We ran G0W0@HSE06 with spin-orbit coupling on In2GeTe (space group I-42d, no. 122) and found that its signed inversion gap at the G0W0 level (negative when bands are inverted) is 0.49 eV, its G0W0 class margin is 0.49 eV and its lasting inversion energy from one-shot GW is 0.49 eV.
When IrKSi (space group P4/nmm, no. 129) is calculated with G0W0@HSE06 with spin-orbit coupling, the signed inversion gap at the G0W0 level (negative when bands are inverted) is -0.44 eV, the G0W0 class margin is 0.35 eV and the lasting inversion energy from one-shot GW is -0.35 eV.
We ran G0W0@HSE06 with spin-orbit coupling on As2PoTe2 (space group R-3m, no. 166) and found that its signed inversion gap at the G0W0 level (negative when bands are inverted) is 0.09 eV, its G0W0 class margin is 0.09 eV and its lasting inversion energy from one-shot GW is 0.09 eV.
When diamond-cubic Ge (space group Fd-3m) is calculated with G0W0@HSE06 with spin-orbit coupling, the signed inversion gap at the G0W0 level (negative when bands are inverted) is 0.89 eV and the G0W0 class margin is 0.89 eV.
We ran G0W0@HSE06 with spin-orbit coupling on Nb2TaLiN4 (space group Pnnm, no. 58) and found that its signed inversion gap at the G0W0 level (negative when bands are inverted) is -0.53 eV, its G0W0 class margin is 0.53 eV and its lasting inversion energy from one-shot GW is -0.53 eV.